[r²SCAN shifted to the HSE06 gap] TlHgScF₆ (space group P312, trigonal): photon energy at which the direct absorption coefficient reaches 1 μm⁻¹ = 4.35 eV, calculated absorption threshold measured from the band-gap energy = 0.12 eV, photon energy at which the direct absorption coefficient reaches 10 μm⁻¹ = 4.73 eV, linear absorption coefficient (direct transitions, 589 nm) = 0.00 per μm, η_max of an ideal 0.5 μm thick solar cell (direct transitions only) = 0.0 %
[r²SCAN+rVV10 shifted to the HSE06 gap] C₁₁H₁₂Cl₂N₆O (space group P-1, triclinic): photon energy at which the direct absorption coefficient reaches 1 μm⁻¹ = 4.04 eV, calculated absorption threshold measured from the band-gap energy = 0.08 eV, photon energy at which the direct absorption coefficient reaches 10 μm⁻¹ = 4.13 eV, linear absorption coefficient (direct transitions, 589 nm) = 0.00 per μm, η_max of an ideal 0.5 μm thick solar cell (direct transitions only) = 0.0 %
[r²SCAN+rVV10 shifted to the HSE06 gap] C₂H₄N₄ (space group Cc, monoclinic): photon energy at which the direct absorption coefficient reaches 1 μm⁻¹ = 6.77 eV, calculated absorption threshold measured from the band-gap energy = 0.00 eV, photon energy at which the direct absorption coefficient reaches 10 μm⁻¹ = 6.81 eV, linear absorption coefficient (direct transitions, 589 nm) = 0.00 per μm, η_max of an ideal 0.5 μm thick solar cell (direct transitions only) = 0.0 %
[r²SCAN shifted to the HSE06 gap] Rb₃(O₂)F₅ (space group Cc, monoclinic): photon energy at which the direct absorption coefficient reaches 1 μm⁻¹ = 2.91 eV, calculated absorption threshold measured from the band-gap energy = 0.00 eV, photon energy at which the direct absorption coefficient reaches 10 μm⁻¹ = 2.98 eV, linear absorption coefficient (direct transitions, 589 nm) = 0.00 per μm, η_max of an ideal 0.5 μm thick solar cell (direct transitions only) = 2.9 %
[r²SCAN shifted to the HSE06 gap] Rb₂HgV₂O₇ (space group R-3m, rhombohedral): photon energy at which the direct absorption coefficient reaches 1 μm⁻¹ = 4.89 eV, calculated absorption threshold measured from the band-gap energy = 0.34 eV, photon energy at which the direct absorption coefficient reaches 10 μm⁻¹ = 5.10 eV, linear absorption coefficient (direct transitions, 589 nm) = 0.00 per μm, η_max of an ideal 0.5 μm thick solar cell (direct transitions only) = 0.0 %
[r²SCAN+rVV10 shifted to the HSE06 gap] CsRu(NH₃)₆(ClO₄)₂Cl₂ (space group R-3, rhombohedral): photon energy at which the direct absorption coefficient reaches 1 μm⁻¹ = 4.55 eV, calculated absorption threshold measured from the band-gap energy = 1.78 eV, photon energy at which the direct absorption coefficient reaches 10 μm⁻¹ = 7.97 eV, linear absorption coefficient (direct transitions, 589 nm) = 0.00 per μm, η_max of an ideal 0.5 μm thick solar cell (direct transitions only) = 0.1 %
[r²SCAN shifted to the HSE06 gap] Pb₂CuNpO₆ (space group C2/m, monoclinic): photon energy at which the direct absorption coefficient reaches 1 μm⁻¹ = 3.25 eV, calculated absorption threshold measured from the band-gap energy = 0.37 eV, photon energy at which the direct absorption coefficient reaches 10 μm⁻¹ = 3.76 eV, linear absorption coefficient (direct transitions, 589 nm) = 0.00 per μm, η_max of an ideal 0.5 μm thick solar cell (direct transitions only) = 2.2 %
[r²SCAN+U shifted to the HSE06 gap] RaMn(CO₃)F₂ (space group P6₃/m, hexagonal): photon energy at which the direct absorption coefficient reaches 1 μm⁻¹ = 6.03 eV, calculated absorption threshold measured from the band-gap energy = 0.55 eV, photon energy at which the direct absorption coefficient reaches 10 μm⁻¹ = 7.24 eV, linear absorption coefficient (direct transitions, 589 nm) = 0.00 per μm, η_max of an ideal 0.5 μm thick solar cell (direct transitions only) = 0.0 %
[r²SCAN+U shifted to the HSE06 gap] CoP2O6 (space group C2/c): photon energy at which the direct absorption coefficient reaches 1 μm⁻¹ = 5.04 eV, calculated absorption threshold measured from the band-gap energy = 0.13 eV, photon energy at which the direct absorption coefficient reaches 10 μm⁻¹ = 7.22 eV, linear absorption coefficient (direct transitions, 589 nm) = 0.00 per μm, η_max of an ideal 0.5 μm thick solar cell (direct transitions only) = 0.0 %
[r²SCAN shifted to the HSE06 gap] CsIO₄ (space group Pnma, orthorhombic): photon energy at which the direct absorption coefficient reaches 1 μm⁻¹ = 5.07 eV, calculated absorption threshold measured from the band-gap energy = 0.42 eV, photon energy at which the direct absorption coefficient reaches 10 μm⁻¹ = 5.32 eV, linear absorption coefficient (direct transitions, 589 nm) = 0.00 per μm, η_max of an ideal 0.5 μm thick solar cell (direct transitions only) = 0.0 %
[r²SCAN+rVV10 shifted to the HSE06 gap] Na₂Zr(OH)₆ (space group P-3, trigonal): photon energy at which the direct absorption coefficient reaches 1 μm⁻¹ = 6.94 eV, calculated absorption threshold measured from the band-gap energy = 0.03 eV, photon energy at which the direct absorption coefficient reaches 10 μm⁻¹ = 7.25 eV, linear absorption coefficient (direct transitions, 589 nm) = 0.00 per μm, η_max of an ideal 0.5 μm thick solar cell (direct transitions only) = 0.0 %
[r²SCAN shifted to the HSE06 gap] K2ThW3O12 (space group R-3m): photon energy at which the direct absorption coefficient reaches 1 μm⁻¹ = 4.09 eV, calculated absorption threshold measured from the band-gap energy = 0.40 eV, photon energy at which the direct absorption coefficient reaches 10 μm⁻¹ = 4.60 eV, linear absorption coefficient (direct transitions, 589 nm) = 0.00 per μm, η_max of an ideal 0.5 μm thick solar cell (direct transitions only) = 0.0 %
[r²SCAN+rVV10 shifted to the HSE06 gap] C7H8BrNO2 (space group P21/c): photon energy at which the direct absorption coefficient reaches 1 μm⁻¹ = 4.19 eV, calculated absorption threshold measured from the band-gap energy = 0.30 eV, photon energy at which the direct absorption coefficient reaches 10 μm⁻¹ = 4.40 eV, linear absorption coefficient (direct transitions, 589 nm) = 0.00 per μm, η_max of an ideal 0.5 μm thick solar cell (direct transitions only) = 0.0 %
[r²SCAN+U shifted to the HSE06 gap] K₂CeAcO₄ (space group P2/m, monoclinic): photon energy at which the direct absorption coefficient reaches 1 μm⁻¹ = 3.11 eV, calculated absorption threshold measured from the band-gap energy = 0.33 eV, photon energy at which the direct absorption coefficient reaches 10 μm⁻¹ = 6.02 eV, linear absorption coefficient (direct transitions, 589 nm) = 0.00 per μm, η_max of an ideal 0.5 μm thick solar cell (direct transitions only) = 3.6 %
[r²SCAN+U shifted to the HSE06 gap] Na₅FeO₄ (space group Pbca, orthorhombic): photon energy at which the direct absorption coefficient reaches 1 μm⁻¹ = 3.51 eV, calculated absorption threshold measured from the band-gap energy = 0.05 eV, photon energy at which the direct absorption coefficient reaches 10 μm⁻¹ = 4.68 eV, linear absorption coefficient (direct transitions, 589 nm) = 0.00 per μm, η_max of an ideal 0.5 μm thick solar cell (direct transitions only) = 1.2 %
[r²SCAN+rVV10 shifted to the HSE06 gap] Si(NH₃)₂F₄ (space group P2₁/c, monoclinic): photon energy at which the direct absorption coefficient reaches 1 μm⁻¹ = 8.90 eV, calculated absorption threshold measured from the band-gap energy = 0.03 eV, photon energy at which the direct absorption coefficient reaches 10 μm⁻¹ = 10.07 eV, linear absorption coefficient (direct transitions, 589 nm) = 0.00 per μm, η_max of an ideal 0.5 μm thick solar cell (direct transitions only) = 0.0 %
[r²SCAN shifted to the HSE06 gap + spin-orbit coupling] PoO(SeO₃) (space group Ima2, orthorhombic): photon energy at which the direct absorption coefficient reaches 1 μm⁻¹ = 3.48 eV, calculated absorption threshold measured from the band-gap energy = 0.15 eV, photon energy at which the direct absorption coefficient reaches 10 μm⁻¹ = 3.72 eV, linear absorption coefficient (direct transitions, 589 nm) = 0.00 per μm, η_max of an ideal 0.5 μm thick solar cell (direct transitions only) = 1.3 %
[r²SCAN+rVV10 shifted to the HSE06 gap] C₉H₃N₃ (space group P2₁, monoclinic): photon energy at which the direct absorption coefficient reaches 1 μm⁻¹ = 4.53 eV, calculated absorption threshold measured from the band-gap energy = 0.02 eV, photon energy at which the direct absorption coefficient reaches 10 μm⁻¹ = 4.60 eV, linear absorption coefficient (direct transitions, 589 nm) = 0.00 per μm, η_max of an ideal 0.5 μm thick solar cell (direct transitions only) = 0.0 %
[r²SCAN+U shifted to the HSE06 gap] CsBa₂Mn₂F₁₁ (space group I4/mmm, tetragonal): photon energy at which the direct absorption coefficient reaches 1 μm⁻¹ = 3.80 eV, calculated absorption threshold measured from the band-gap energy = 0.10 eV, photon energy at which the direct absorption coefficient reaches 10 μm⁻¹ = 6.53 eV, linear absorption coefficient (direct transitions, 589 nm) = 0.00 per μm, η_max of an ideal 0.5 μm thick solar cell (direct transitions only) = 0.2 %
[r²SCAN shifted to the HSE06 gap + spin-orbit coupling] LiBaBiCl₆ (space group P312, trigonal): photon energy at which the direct absorption coefficient reaches 1 μm⁻¹ = 3.73 eV, calculated absorption threshold measured from the band-gap energy = 0.01 eV, photon energy at which the direct absorption coefficient reaches 10 μm⁻¹ = 3.87 eV, linear absorption coefficient (direct transitions, 589 nm) = 0.00 per μm, η_max of an ideal 0.5 μm thick solar cell (direct transitions only) = 0.5 %
[r²SCAN shifted to the HSE06 gap] ordered Mg₀.₅Zn₀.₅S (space group Cm, monoclinic): photon energy at which the direct absorption coefficient reaches 1 μm⁻¹ = 3.89 eV, calculated absorption threshold measured from the band-gap energy = 0.03 eV, photon energy at which the direct absorption coefficient reaches 10 μm⁻¹ = 4.78 eV, linear absorption coefficient (direct transitions, 589 nm) = 0.00 per μm, η_max of an ideal 0.5 μm thick solar cell (direct transitions only) = 0.1 %
[r²SCAN shifted to the HSE06 gap] Li2ThS3 (space group C2/m): photon energy at which the direct absorption coefficient reaches 1 μm⁻¹ = 3.69 eV, calculated absorption threshold measured from the band-gap energy = 0.32 eV, photon energy at which the direct absorption coefficient reaches 10 μm⁻¹ = 3.97 eV, linear absorption coefficient (direct transitions, 589 nm) = 0.00 per μm, η_max of an ideal 0.5 μm thick solar cell (direct transitions only) = 0.7 %
[r²SCAN shifted to the HSE06 gap] Ba₂Bi₂O₅ (space group P2₁/c, monoclinic): photon energy at which the direct absorption coefficient reaches 1 μm⁻¹ = 3.17 eV, calculated absorption threshold measured from the band-gap energy = 0.24 eV, photon energy at which the direct absorption coefficient reaches 10 μm⁻¹ = 3.96 eV, linear absorption coefficient (direct transitions, 589 nm) = 0.00 per μm, η_max of an ideal 0.5 μm thick solar cell (direct transitions only) = 3.1 %
[r²SCAN shifted to the HSE06 gap] Na3TlRh2O6 (space group C2/m): photon energy at which the direct absorption coefficient reaches 1 μm⁻¹ = 3.09 eV, calculated absorption threshold measured from the band-gap energy = 0.39 eV, photon energy at which the direct absorption coefficient reaches 10 μm⁻¹ = 3.28 eV, linear absorption coefficient (direct transitions, 589 nm) = 0.00 per μm, η_max of an ideal 0.5 μm thick solar cell (direct transitions only) = 3.0 %